In3Al2P2As3 (Imm2) by HSE06 -> enthalpy of formation -0.45 eV per atom
MgSO4 (I-4), +0.5% uniaxial strain along [001] by HSE06 -> mean transverse normal strain -0.227 %
tetragonal MnGaSi (#129) by PBEsol -> atomic volume 12.0 Å³ per atom
MgCd2SSe2 (P3m1) by TASK -> mh* (harmonic average over directions) 0.607 m₀
MnNbVO6 (P1) by PBEsol (remark: doubtful) -> conduction-band effective mass 2.98 m₀
orthorhombic IrSi2 (#58) by r²SCAN (remark: without LO-TO splitting) -> highest-frequency Γ mode without LO–TO splitting 471 cm⁻¹
orthorhombic ScZr2N3 (#71) by PBEsol -> bulk modulus B 252 GPa
HP3-silicon(IV) sulfide by PBEsol+D3 (remark: doubtful: it relaxed to a cell whose proportions differ from the given one's by over 8%) -> calculated VBM–CBM gap 2.41 eV
orthorhombic AgAl5 (#47) by r²SCAN -> electronic DOS in a window of about ±0.2 eV centered on the Fermi energy 0.356 states/eV per atom
tetragonal NaHgSbO4 (#82) by MACE-MPA-0 (machine-learned potential) (remark: doubtful: it relaxed to a cell whose proportions differ from the given one's by over 8%) -> lowest zone-centre optic mode frequency (negative when imaginary) 45.88 cm⁻¹
SrCr2C2 (I4/mmm), -1% biaxial strain in the (001) plane by PBEsol -> atomic volume 13.6 Å³ per atom
trigonal ZrHfGeS6 (#156) by rVV10 -> enthalpy of formation -1.22 eV per atom
tetragonal YMn2GeSi (#107) by vdW-DF -> enthalpy of formation -0.50 eV per atom
monoclinic MgGa2Se2Te2 (#5), biaxially strained by +1% in the (100) plane by r²SCAN -> a 8.360 Å, cell length b 11.34 Å, c-axis length 6.002 Å, ρ_calc 4.654 g cm⁻³, nearest-neighbor distance averaged over all atoms 2.518 Å, shortest Mg–neighbor distance in the first coordination shell 2.610 Å
tetragonal TaCo2Al (#123) by r²SCAN -> electronic DOS in a window of about ±0.2 eV centered on the Fermi energy 0.642 states/eV per atom, mean Fermi velocity ⟨vF⟩ 4.137 10⁵ m/s, Voigt–Reuss–Hill shear modulus 102.9 GPa, VRH Young's modulus 266.8 GPa, elastic constant C11 340.0 GPa, elastic constant C12 160.7 GPa
orthorhombic TiCu2 (#63) by SOGGA11 -> enthalpy of formation -0.10 eV per atom
tetragonal HfNbRh6 (#123) by BEEF-vdW -> electronic DOS in a window of about ±0.2 eV centered on the Fermi energy 0.716 states/eV per atom
triclinic ordered MgAs0.5P3.5 (#1), biaxially strained by +1% in the (001) plane by HSE06 -> atomic volume 20.4 Å³ per atom
Tl2SCl4IBr (I4mm) by TM -> atomic volume 27.4 Å³ per atom
CoPdNi2N (P4/mmm) by LDA -> electronic DOS in a window of about ±0.2 eV centered on the Fermi energy 1.323 states/eV per atom, spin polarization P close to the Fermi level -45.52 %, maximum spin magnetic moment on a single atom 1.393 μB
trigonal Ba2ZnF6 (#164), -1.5% [0001] uniaxial strain by HSE06 -> calculated direct band gap 8.379 eV
orthorhombic ordered Cd0.25Hg0.75Te (#38), +5.4% shear deformation between [001] and [100] by r²SCAN -> nearest-neighbor distance averaged over all atoms 2.834 Å, shortest Cd–neighbor distance in the first coordination shell 2.827 Å, first-shell Cd bond distance (max.) 2.856 Å
SbTe5 (P2/m), +3% biaxial strain in the (001) plane by revTPSS -> electronic DOS in a window of about ±0.2 eV centered on the Fermi energy 0.473 states/eV per atom
orthorhombic Al4PAsSb2 (#25) by PBEsol -> aggregate compressional wave velocity VP 5.403 km s⁻¹, isotropic aggregate VS 3.004 km s⁻¹, θD from elastic constants 339.9 K